Computed values

Compound; Method; Remark; Nearest-neighbor Ti distance at the saddle point of the minimum-barrier hop [Å]; Saddle-point height over the outermost atom of the clean surface, lowest-energy hopping path [Å]; Absolute value of the Hirshfeld-projected spin moment on the adatom, easiest-hop TS [Bohr magnetons]
a single Ta adatom on Ti(0001) under 3% of biaxial compression; PBEsol; "the program warned about an electronic state; the clean slab's structure differs between functionals"; 2.34; 1.39; 0.08